compound, case, functional, remark, "χ (bulk CBM, two-surface average) [eV]"
"t-HfO2 (110) slab in vacuum (P42/nmc, 6 cation layers)", "indexed using lattice parameters 3.6, 3.6 and 5.2 Å, 2×1 simulation cell, nothing adsorbed, symmetry-restricted geometry", HSE06 on r²SCAN+rVV10 geometries, not checked against measurements; keeps its phase only while its symmetry is held; the k-mesh can miss a band edge, 2.80